According to r2SCAN, KBe$_{4}$P$_{3}$ (Cmcm, no. 63) has a formation energy of -0.42 eV/atom. According to r2SCAN, the (311) surface of ErPt2 (Fd-3m) has a surface energy of 1.70 J/m2.